DFT results

| crystal | symmetry | theory | remark | mixing energy relative to Na2MoO4 and Na2WO4 in the Fd-3m structure [meV/atom] |
|---|---|---|---|---|
| Na4MoWO8 | F-43m | DFT-PBEsol | doubtful: it includes the strain energy of another functional's geometry | -0.060 |